otherwise H-terminated Si(001)-2×1, band of the symmetric Ge-H stretch of GeH3 bonded to Ge (one mode per cell) at the reacting site after the step Ge2H6(g) → GeH3* + GeH3* (at neighbouring atoms of two dimers in one row (bare Si and bare Ge)), 2.4 nm² surface cell
functional: rev-vdW-DF2
remark: not checked against measurements; the product may have lower forms
infrared intensity per cell for polarization perpendicular to the surface: 25 km/mol

(0001)-oriented β-Si3N4 with 6.0 NH2 and 6.0 NH surface species per nm², band of the antisymmetric N-H stretch of NH2 bonded to Si (2 modes per cell) at the reacting site after the step N-H* + Hf(NEtMe)4 → N-Hf(NEtMe)3* + HNEtMe, 1.5 nm² surface cell
functional: rev-vdW-DF2
remark: not checked against measurements; the product may have lower forms
infrared intensity per cell for polarization perpendicular to the surface: 0.9 km/mol

amorphous SiO2 surface model (OH coverage = 4.1 nm⁻²), band of the umbrella of CH3 bonded to N (2 modes per cell) at the reacting site after the step O-H* + O-Hf(C5H5)(NMe2)2* → (O)2Hf(C5H5)(NMe2)* + HNMe2 (earlier: HfCp(NMe2)3 binds at O-H and loses NMe2 as HNMe2), 1.5 nm² surface cell
functional: r2SCAN+rVV10
remark: not checked against measurements; one small patch, and a learned potential made the glass; the product may have lower forms
infrared intensity per cell for polarization perpendicular to the surface: 1.0 km/mol